Within HISS, NbCdI4 (space group C2/m) is found to have a density of states N(E) averaged over approximately E_F ± 0.2 eV of 0.243 states/eV per atom.
NbPtCu4 (space group F-43m) (+1.6% biaxial strain in the (110) plane, other dimensions held) was studied in r2SCAN, where its wavenumber of the lowest-lying optical phonon at the Brillouin zone centre (negative if imaginary) equals 91.67 cm^-1.